Calculated properties

According to PET-MAD-S 1.6 (machine-learned potential), In substituting for Cu (7-fold site) in Cu3Se2 (Cm) (1 in 18) has a substitution energy of -0.25 eV. At the DFT-PBE level, the point defect Ta<sub>Nb</sub> in NbW<sub>2</sub>CN<sub>2</sub> (P3m1) (on 1 of 4 sublattice sites) shows a substitution energy of 0.06 eV. At the DFT-r2SCAN level, the point defect Cd<sub>Al</sub> in InAlN<sub>2</sub> (P3m1) (on 1 of 9 sublattice sites) shows a substitution energy of 4.82 eV. At the optB86b-vdW level, the point defect Pd<sub>Cu</sub> in CuAgGa<sub>2</sub>Se<sub>4</sub> (I-4) (on 1 of 4 sublattice sites) (remark: doubtful: it includes the strain energy of another functional's geometry) shows a substitution energy of 0.90 eV. According to DFT-PBE, the point defect Se<sub>F</sub> in KAuF<sub>4</sub> (I4/mcm) (on 1 of 16 sublattice sites) has a substitution energy of 3.39 eV. According to DFT-r2SCAN, the point defect Ge<sub>As</sub> (site 6 of 6) in In<sub>3</sub>Ga<sub>2</sub>AlAs<sub>6</sub> (P3m1) (on 1 of 18 sublattice sites) (remark: doubtful: it includes the strain energy of another functional's geometry) has a substitution energy of 1.72 eV. According to WC, the point defect La<sub>Zr</sub> in BaSrHfZrO<sub>6</sub> (P4/mmm) (on 1 of 4 sublattice sites) (remark: doubtful: it includes the strain energy of another functional's geometry) has a substitution energy of 4.95 eV. According to DFT-PBEsol, the point defect Ga<sub>Al</sub> in D019 Ti<sub>3</sub>Al (on 1 of 6 sublattice sites) has a substitution energy of -0.26 eV. At the r2SCAN+SOC level, the Ga_Al defect (next to 8 Al, 1 Nb, 1 Ti and 2 W) in TiNbW₂Al₁₂ (Fmmm, #69) (1/24 substitution) (remark: doubtful: it includes the strain energy of another functional's geometry) shows a substitution energy of 0.24 eV. According to PBE+D3(BJ), the point defect Sb<sub>Se</sub> (next to 3 Nb) in NbWSe<sub>4</sub> (P-6m2) (on 1 of 16 sublattice sites) has a substitution energy of 1.66 eV. At the PBE+D3(BJ) level, the point defect In<sub>Ga</sub> (next to 4 As) in Ga<sub>3</sub>Al<sub>2</sub>P<sub>3</sub>As<sub>2</sub> (Cm) (on 1 of 9 sublattice sites) (remark: doubtful: it includes the strain energy of another functional's geometry) shows a substitution energy of 0.49 eV. At the DFT-r2SCAN level, the point defect Ge<sub>Si</sub> (6-fold site) in NbReSi (P31m) (on 1 of 9 sublattice sites) shows a substitution energy of 1.10 eV. According to DFT-PBE, Hg substituting for Cd (site 1 of 2) in Cd2ZnS3 (P3m1) (1 in 8) has a substitution energy of 1.04 eV. According to PET-OMat-S (machine-learned potential), the point defect Pb<sub>Ga</sub> (site 2 of 4) in Ca<sub>3</sub>Ga<sub>8</sub> (C2/m) (on 1 of 24 sublattice sites) has a substitution energy of 0.67 eV. At the DFT-PBEsol level, C substituting for N in H4NF (P63mc) (1 in 6) (remark: doubtful: it includes the strain energy of another functional's geometry) shows a substitution energy of 4.78 eV. According to PET-OMAD-S (machine-learned potential), Se substituting for S (site 2 of 4) in GeSb2S4 (R3m) (1 in 16) (remark: doubtful: it includes the strain energy of another functional's geometry) has a substitution energy of -0.04 eV. According to DFT (LDA), In substituting for Zn (site 2 of 3) in MgZnO2 (Cm) (1 in 9) (remark: doubtful: it includes the strain energy of another functional's geometry) has a substitution energy of 1.21 eV. At the BLYP level, the point defect La<sub>Ba</sub> in Ba<sub>3</sub>P (P-31m) (on 1 of 18 sublattice sites) (remark: doubtful: it includes the strain energy of another functional's geometry) shows a substitution energy of 0.09 eV. At the DFT-PBE level, the point defect Si<sub>Al</sub> in AlPO<sub>4</sub> (I-4) (on 1 of 5 sublattice sites) (remark: doubtful: it includes the strain energy of another functional's geometry) shows a substitution energy of 4.73 eV. According to DFT-PBEsol, the point defect Ge<sub>N</sub> (next to 1 Al and 5 Sc) in Sc<sub>3</sub>AlN<sub>4</sub> (Cmmm) (on 1 of 16 sublattice sites) has a substitution energy of 7.44 eV. At the DFT-PBEsol level, the point defect C<sub>N</sub> (site 1 of 2) in beta-Si<sub>3</sub>N<sub>4</sub> (on 1 of 24 sublattice sites) shows a substitution energy of 3.79 eV. According to MACE-MPA-0 (machine-learned potential), the point defect Mn<sub>Ti</sub> in D019 Ti<sub>3</sub>Ga (P6<sub>3</sub>/mmc) (on 1 of 18 sublattice sites) has a substitution energy of 0.19 eV. According to PET-OMAD-S (machine-learned potential), the point defect In<sub>Si</sub> in FeB-type TiSi (Pnma) (on 1 of 16 sublattice sites) has a substitution energy of 2.31 eV. According to SevenNet-0 (machine-learned potential), the point defect Fe<sub>Al</sub> in Al (I4/mmm) (on 1 of 36 sublattice sites) has a substitution energy of -0.86 eV.